According to DFT (LDA), Li3Cs3As2 [R-3m, #166] has a theoretical E_g of 0.88 eV.

According to DFT-PBEsol, InNa2BO4 [I-4, #82] has a static dielectric constant ε_0 of 10.3.

According to rev-vdW-DF2, IrSn4 [P3121] (remark: doubtful: it includes the strain energy of another functional's geometry) has a formation energy of -0.23 eV atom⁻¹.

At the hybrid DFT (HSE06) level, MnCrW2 [Fm-3m, #225] (remark: doubtful) shows a Voigt–Reuss–Hill shear modulus of 159.9 GPa, a Young's modulus (Voigt–Reuss–Hill average) of 410.0 GPa, a C11 of 532.2 GPa, a Voigt-Reuss-Hill Poisson ratio ν_VRH of 0.282, a longitudinal wave speed c_L in a polycrystal of 5.970 km/s and a transverse elastic wave velocity in the polycrystal of 3.291 km/s.

At the PET-MAD-S 1.6 (machine-learned potential) level, Sn2In3RhLa3 [P-62m, #189] (remark: without LO-TO splitting) shows a highest Γ-point phonon frequency of 133 cm⁻¹.

According to hybrid DFT (HSE06), Al3Cu3Ni3NbTi2 [Imm2, #44] (at a pressure of 15 GPa) has a density of states within about 0.4 eV of the Fermi energy of 0.205 states/eV per atom.

According to MN15-L, WC [P4/nmm, #129] (+2.25% equibiaxial strain in (100), other strain components zero) has a theoretical E_g of 0.00 eV. Measurements on unstrained WC (P-6m2) find a band gap of 0 eV (a metal, no gap).

At the hybrid DFT (HSE06) level, W2MoCrN4 [P-62m] (remark: doubtful) shows a theoretical E_g of 0.00 eV.

At the WC level, Ag2Ge4O9 [Pca21, #29] shows a conduction-band effective mass of 0.27 mₑ.

According to WC, graţianite (Bi2MnS4) (moments aligned ferromagnetically) has a hole effective mass (harmonic mean over directions) of 0.504 mₑ and a maximum local spin moment of 4.489 Bohr magnetons.

At the SOGGA level, Nb3Se2 [I4/mmm, #139] ((001) plane strained biaxially by +2%) shows a density of states within about 0.2 eV of the Fermi energy of 0.485 states/eV per atom.

According to rSCAN, LuGaB2O6 [R-3] has a theoretical lowest direct bandgap of 5.805 eV.

According to HSEsol, Sn4Ni3 [C2/m, #12] (-3.6% uniaxial deformation along [100], cell otherwise fixed) (remark: doubtful: the average over energy may be far from the value at the Fermi level itself, and can even change the other way) has a density of states within about 0.2 eV of the Fermi energy of 0.306 states/eV per atom.

At the DFT-PBEsol level, RhCoBr6 [R-3, #148] shows a density of states within about 0.2 eV of the Fermi energy of 1.044 states/eV per atom, a near-E_F spin polarization of -27.48 % and a maximum local spin moment of 2.289 Bohr magnetons.

At the hybrid DFT (HSE06) level, AlCrLa2O6 [P4/mmm, #123] (remark: not the ground state) shows a volume per atom of 11.2 Å3/atom.

At the DFT (r2SCAN) level, Sn4Pd [Ccce, #68] (+3% equibiaxial strain in (001), other strain components zero) shows an average in-plane stress (tensile positive) of 3.322 GPa.

According to PET-OMat-S (machine-learned potential), Nb5V4 [I4/mmm, #139] has a formation energy of 0.06 eV atom⁻¹.

According to DFT (r2SCAN), Cu4Ag3Pt [Pmm2, #25] ((100) plane strained biaxially by +1.5%) has a volume per atom of 14.3 Å3/atom.

According to DFT-PBEsol, Bi8NiZnRh2 [I4/mmm, #139] has a C33 of 139.9 GPa, a C44 of 12.13 GPa, a Voigt-Reuss-Hill Poisson ratio ν_VRH of 0.371, a longitudinal wave speed c_L in a polycrystal of 3.185 km/s, a transverse elastic wave velocity in the polycrystal of 1.443 km/s and a Debye temperature derived from elastic moduli of 165.9 K.

According to rVV10, C3H3BrN2S3 [P21/m] (-0.5% biaxial strain in the (001) plane) has a conduction-band effective mass of 3.68 mₑ.

At the vdW-DF-C09 level, InAuPd4 [C2/m, #12] shows a volume per atom of 15.8 Å3/atom.

According to mBEEF, ZnGeSe [P3m1, #156] (with the lattice vectors of HgGeSe) has a density of states within about 0.2 eV of the Fermi energy of 0.194 states/eV per atom and an average Fermi velocity of 4.528 10⁵ m/s.

According to rev-vdW-DF2, MnTe2 [Cmce] (+1.6% biaxial strain in the (001) plane, other dimensions held) has an elastic strain energy of 2.469 meV/atom and an average in-plane stress (tensile positive) of 1.018 GPa.

At the hybrid DFT (HSE06) level, MgZnSe2 [Pmc21, #26] shows a theoretical lowest direct bandgap of 2.949 eV and a hole effective mass (harmonic mean over directions) of 0.441 mₑ.